Calculated properties

crystal	functional	net magnetic moment [μB per atom]
antiperovskite Ca₃BiN	r2SCANh	0.0